| Compound | Method | Segregation energy at the deepest site [eV] | Volume added per dissolved atom [Å³] |
|---|---|---|---|
| germanium in platinum at 650 K | r2SCAN meta-GGA | -1.147 | -0.633 |